Computed values

| compound | symmetry | theory | nearest-neighbour bond length d(La–Ir) [Å] | nearest-neighbour bond length d(La–Au) [Å] |
|---|---|---|---|---|
| rhombohedral La2IrAu | No. 166 | DFT (r2SCAN) | 2.90 | 3.18 |